First-principles data

(001)-oriented monoclinic NaSb surface (No. 14), film 11.2 angstroms in thickness | PBE | E_vac − E_CBM: 2.69 eV
wurtzite InN (P63mc), (11-20) surface, 3.5 Å film | PBE | E_vac − E_CBM: 4.48 eV [measured: InN (P63mc): electron affinity = 5.8 eV (approximate value)]
monoclinic ZrS₂ (zirconium disulfide) (No. 14), (010) surface plane, film 6.3 angstroms in thickness | PBE | E_vac − E_CBM: 3.50 eV
(112̄0)-oriented rhombohedral AlBAs₂ surface (No. 160), film 16.7 angstroms in thickness | r2SCAN | E_vac − E_CBM: 4.36 eV
Zr₄N₄Cl₃Br, Br_Cl× (site 2 of 2) in a sheet, 36-site supercell | PBE (remark: doubtful) | E_vac − E_CBM: 4.77 eV
(112̄0)-oriented rhombohedral BAlNP surface (No. 160), film 9.5 angstroms in thickness | PBEsol | E_vac − E_CBM: 4.11 eV
rhombohedral GeCrTe₃ (No. 148), 2D sheet, 2-layer | PBE+D3(BJ) | E_vac − E_CBM: 4.62 eV
MoSTe, sheet | r2SCAN (remark: doubtful) | E_vac − E_CBM: 4.97 eV
(112̄0)-oriented trigonal ZnMgO₂ surface (No. 156), film 9.8 angstroms in thickness | PBEsol | E_vac − E_CBM: 3.71 eV
(101̄0)-oriented WZ aluminum arsenide surface, film 3.4 angstroms in thickness | PBE+D3(BJ) | E_vac − E_CBM: 2.96 eV [measured: AlAs (F-43m): electron affinity = 3.5 eV (300 K)]
Bi₃SbTe₆, 2D sheet | LDA | E_vac − E_CBM: 4.55 eV
(010)-oriented monoclinic Al₄PAs₃ surface (No. 8), film 6.0 angstroms in thickness | PBEsol | E_vac − E_CBM: 4.54 eV